{"compound": "aqueous wet-etch step cleaving the Ti-N bond of TiF3-NH2 with HO2⁻ as an intact O-O-bonded species, TiF3-NH2 representing the oxidised surface of Ti nitride", "system": "alternative path (not the lowest found) with the incoming ligand adding to the metal first, 3 extra explicit waters, 1 M etchant", "method": "r²SCAN-D4/SMD//B3LYP-D4", "remark": "this method missed its lab check; the metal has fewer neighbors than in many solids, so may react far more easily than its film; the metal may hold too few waters; ωB97M-V's barriers on metals are below measured ones", "Gibbs free energy of activation ΔG‡ at 25 °C for the greatest climb from the reactants or any previously reached minimum [kJ/mol]": 32.3}
{"compound": "aqueous hydrolytic cleavage of the Si-O bond of Si(OSiH3)3-OH (SiO2 cluster model) with acetic acid assistance", "system": "microsolvated by 3 extra waters, 1 mol/L etchant, associative route, not the most favorable path found", "method": "ωB97M-V/C-PCM//B3LYP-D4", "remark": "this method missed its lab check", "Gibbs free energy of activation ΔG‡ at 25 °C for the greatest climb from the reactants or any previously reached minimum [kJ/mol]": 82.4}
{"compound": "aqueous oxidation of the Si-H bond of Si(SiH3)2(OH)-H (a cluster model of silicon) by H2O2 with HCl", "system": "3 extra waters included explicitly, relative to the preassociated etchant at 1 M, multistep oxidation path", "method": "LC-ωPBE-D3(BJ)/SMD//B3LYP-D4", "remark": "this method missed its lab check", "Gibbs free energy of activation ΔG‡ at 25 °C for the greatest climb from the reactants or any previously reached minimum [kJ/mol]": 118.7, "log10 of the reaction rate per bond in 1/s from the Eyring equation at 25 °C with the preassociated etchant complex at 1 M": -8.0}
{"compound": "the aqueous cleavage of the Si-H bond of Si(SiH3)3-H (a cluster model of silicon) by OH⁻", "system": "2 further explicit waters, etchant at 1 mol/L, an alternative to the lowest path found, associative path", "method": "ωB97M-V/SMD//B3LYP-D4", "remark": "this method missed its lab check", "Gibbs free energy of activation ΔG‡ at 25 °C for the greatest climb from the reactants or any previously reached minimum [kJ/mol]": 72.4}